Crystal, Space group, Theory, Formation enthalpy [eV/atom]
monoclinic ordered TiPtS3Te0.5Se0.5, Cm, r²SCAN+D3(BJ), -0.94